First-principles data

PtSnO [P3m1] / LDA / ΔH_f: -0.54 eV/atom
La₆SbPSe₄ [C2/m] / HSE06 / ΔH_f: -2.04 eV/atom
TiYSe [P4/nmm] / MACE-MPA-0 (machine-learned potential) / ΔH_f: -0.99 eV/atom
SnCdPbTe₃ [P3m1] / r2SCAN / ΔH_f: -0.39 eV/atom
IrGdSi₃ [I4mm] / HSE06 / ΔH_f: -0.88 eV/atom
BaAuP [P63/mmc] / PET-MAD-S 1.6 (machine-learned potential) / ΔH_f: -1.05 eV/atom
ZnCu4S4Te [I-4] / r2SCAN / ΔH_f: -0.36 eV/atom
FeNbTa [Imma] / MACE-MPA-0 (machine-learned potential) / ΔH_f: 0.01 eV/atom
ZnCd₂BeTe₄ [R3m] / BEEF-vdW / ΔH_f: -0.36 eV/atom
Nb₃Rb₂KO₉ [P3m1] / PBEsol / ΔH_f: -2.60 eV/atom
Hf₅NbC₆ [P-3m1] / PET-OMAD-S (machine-learned potential) / ΔH_f: -0.96 eV/atom
Sr2TiAlO6 [Fm-3m] / SCAN / ΔH_f: -3.27 eV/atom